DFT results

DFT-PBEsol gives Al2As3In2Sb [Cm] a harmonic mean of the directional hole effective masses of 0.088 m_0. MACE-MPA-0 (machine-learned potential) predicts that Ga2GePd2 [P-3m1] (remark: without LO-TO splitting) has a highest optical phonon frequency at Γ of 208 cm^-1.